Calculated properties

[r2SCAN+rVV10] Ba2AsNbO6 in P4/mmm (remark: doubtful): electronic density of states near the Fermi level (within about 0.2 eV) = 0.068 states/eV per atom